DFT results

At the PBEsol on HSE06 geometries level, Pb at the Hf position in monoclinic hafnium oxide (P2₁/c) (charge +1, spin 1/2, about C1 symmetry, nucleus: Pb with 7 O at 2.10 to 2.35 Å, part of the defect, 2.35 Å from the atom with the most spin) (remark: the isotropic part lacks core polarization) shows a ²⁰⁷Pb isotropic hyperfine constant A_iso of -199 MHz and an anisotropic ²⁰⁷Pb hyperfine constant b (A∥ = a + 2b) of -3.44 MHz. According to HSE, Pb on Zn's site in wurtzite ZnO (P63mc) (charge +1, spin 1/2, about C3v symmetry, nucleus: Pb with 4 O at 2.17 to 2.19 Å, part of the defect and with the most spin) (remark: the isotropic part lacks core polarization) has a ²⁰⁷Pb isotropic hyperfine constant A_iso of 26655 MHz and an anisotropic ²⁰⁷Pb hyperfine constant b (A∥ = a + 2b) of 2.73 MHz.